{"formula": "α-cristobalite SiO2(101) surface with 4.9 single silanol groups per nm²", "case": "band of the O-H stretch of OH bonded to Hf and Si (one mode per cell) at the reacting site before the step Hf-O-H* + ZrCl4 → Hf-O-ZrCl3* + HCl (earlier: HfCl4 binds at O-H and loses Cl as HCl, then H2O replaces the grafted group's Cl with OH, releasing HCl (three times)), 1.6 nm² surface cell", "xc": "DFT-PBEsol", "remark": "not checked against measurements; rough, from few k-points", "I_IR per cell (in-plane, x + y) [km/mol]": 170}